First-principles data

compound, space group, system, theory, remark, result
InGa₃O₆, P1̄, -, DFT-r2SCAN, -, magnetic moment 0.00 Bohr magnetons per atom
ZnPS₃/MoS₂ heterobilayer, -, -, HSE06 with r2SCAN's spin-orbit shift, -, calculated band gap of MoS₂ 2.07 eV; calculated band gap of ZnPS₃ 3.43 eV
Pt(111) [Fm3̄m]/HfS₂(0001) [P3̄m1] interface, -, -, r2SCAN+rVV10 with HSE06 band edges, this method failed a lab check: a barrier's change between two metals on one substrate, Schottky barrier height for electrons 0.389 eV; Schottky barrier height for holes 1.46 eV
LaOBr, P4/nmm, partner: Al(001), r2SCAN+rVV10, -, work of adhesion to Al(001) (r2SCAN+rVV10) 0.21 J/m2
Si(100) [Fd3̄m]/HfO₂(110) [Fm3̄m] stack, -, -, r2SCAN+rVV10, -, work of separation per unit area 1.70 J/m2; shortest nearest-neighbor distance across the interface 1.66 angstrom; interface dipole 2.13 eV
HgTe, P3221, -, "HSE06 with spin-orbit coupling where it matters, at 300 K", -, n-type DOS effective mass m_d* at the HSE06 level 0.29 mₑ
WSSe/PtTeS heterobilayer, -, -, HSE06 with r2SCAN's spin-orbit shift, "unreliable, as it has next to no gap", calculated band gap of PtTeS 1.23 eV; calculated band gap of WSSe 1.90 eV
MgF₂(110) [P4₂/mnm]/LaAlO₃(110) [Pm3̄m] stack, -, -, r2SCAN+rVV10, -, work of separation per unit area 1.32 J/m2; shortest nearest-neighbor distance across the interface 1.84 angstrom; interface dipole 0.801 eV
ZrSiO₄(100)–Pd(001) interface, -, -, r2SCAN+rVV10 with HSE06 band edges, -, Schottky barrier height for electrons 2.45 eV
HfSe₂/MoTe₂ heterobilayer, -, -, r2SCAN+rVV10 with HSE06 band edges, -, CBM of HfSe₂ relative to MoTe₂ -0.952 eV
"GaAs(100) [F4̄3m] covered by SrZrO₃(100) [Pm3̄m], fit 2", -, -, r2SCAN+rVV10 with HSE06 band edges, -, VBM of SrZrO₃ relative to GaAs -2.14 eV; CBM of SrZrO₃ relative to GaAs 1.40 eV
P-6m2 InSe(0001) on I41/amd ScVO4(100), -, -, r2SCAN+rVV10 with HSE06 band edges, -, VBM of InSe relative to ScVO₄ 3.35 eV; CBM of InSe relative to ScVO₄ 0.309 eV
Au on an InGaAs₂(110) substrate, -, -, DFT-r2SCAN, -, specific interfacial energy 0.526 J/m2
InSe(0001) [R3m] covered by GaS(0001) [P6₃/mmc], -, -, r2SCAN+rVV10 with HSE06 band edges, -, VBM of GaS relative to InSe -0.392 eV; CBM of GaS relative to InSe 0.762 eV
P63/mmc NbSe2(0001) on P42/mnm SnO2(101), -, -, r2SCAN+rVV10, this method failed a lab check: work of separation, work of separation per unit area 0.441 J/m2
"NiSi₂(110) [Fm3̄m]/BN(100) [F4̄3m] stack, fit 2", -, -, r2SCAN+rVV10, this method failed a lab check: work of separation, work of separation per unit area 2.52 J/m2